* ZrPI, Te_I in a sheet, doped with 11.1% tellurium: PBEsol (remark: doubtful) E_vac − E_F 6.23 eV